Calculated properties

We ran r2SCAN on HSE06 geometries on the complex formed by a substitutional N impurity at the As site and a Ga antisite on the As site (N<sub>As</sub>–Ga<sub>As</sub>) in cubic gallium arsenide (charge +1, spin 1/2, about C1 symmetry, nucleus: As with 4 Ga at 2.44 to 2.47 Å, 4.16 Å from the atom with the most spin) (remark: the isotropic part lacks core polarization; in a test radical the isotropic part was over 25% off the all-electron value) and found that its isotropic ⁷⁵As hyperfine coupling a is 23.6 MHz and its axial ⁷⁵As hyperfine coupling b (A∥ = a + 2b) is 18.1 MHz.
When a Cl atom (in CH3Cl2Si; bonded to Si, and to Ti of the surface; one of 2 alike) of reacted SiMeCl3 (split into CH3Cl2Si (on Ti) and Cl (on Ti)) on bare TiN(100) (coverage 0.86 per nm²) is calculated with PBEsol ΔSCF on r2SCAN+rVV10 geometries (remark: not checked against measurements; other products may be lower), the core-level Cl 2p3/2 binding-energy shift (relative to Cl bonded to Si in gaseous SiMeCl3, after adding the adsorbate-free surface's work function) is -3.66 eV.
We ran r2SCAN+rVV10//rev-vdW-DF2 on decomposition of adsorbed CH<sub>3</sub>C(CH)O to adsorbed CH<sub>3</sub>CO and adsorbed CH on the Pt(111) surface (remark: not checked against measurements) and found that its reaction energy (each species adsorbed separately) is -0.71 eV.
When the aqueous cleavage of the Hf-O bond of Hf(OH)3-OY(OH)2(H2O) (a cluster model of doped or mixed HfO2) by acid hydrolysis with H3O⁺ (3 further explicit waters, etchant at 1 mol/L, hydrolysis) is calculated with ωB97M-V/C-PCM//B3LYP-D4 (remark: this method missed its lab check; the change with temperature is unreliable; the metal has fewer neighbors than in many solids, so may react far more easily than its film; the metal may hold too few waters; ωB97M-V's barriers on metals are below measured ones; forms with a further bridge, which can be much lower, were left out), the log10 of the Eyring rate per bond in s⁻¹ (80 °C, 1 mol/L of etchant) is 5.8 and the log10 of the Eyring rate per bond in s⁻¹ (160 °C, 1 mol/L of etchant) is 7.1.